First-principles data

Q: What does r2SCAN meta-GGA give for Pd₄HgIn₃ (No. 229)?
A: The magnetic moment per atom is 0.00 Bohr magnetons per atom.

Task: estimate the optB86b-vdW result for CaPbBr4 (Fdd2).
Answer: magnetic moment per atom 0.00 Bohr magnetons per atom

Q: What does r²SCAN+rVV10 give for K₄Sr₂As₂O (No. 139)?
A: The magnetic moment per atom is 0.00 Bohr magnetons per atom.

Q: What does r²SCAN+D4 give for Mo₂B₂TeSe₅ (No. 156)?
A: The magnetic moment per atom is 0.00 Bohr magnetons per atom.

Q: What does r2SCAN meta-GGA give for LuSbO₄ (No. 88)?
A: The magnetic moment per atom is 0.00 Bohr magnetons per atom.

Q: What does HSE06 hybrid DFT give for Li4Zn3O5 (C2)?
A: The magnetic moment per atom is 0.00 Bohr magnetons per atom.

Q: What does r2SCAN meta-GGA give for LuMg₂ Laves phase?
A: The magnetic moment per atom is 0.00 Bohr magnetons per atom.

Task: estimate the r2SCAN meta-GGA result for Ac2NiPd (Pmma).
Answer: magnetic moment per atom 0.00 Bohr magnetons per atom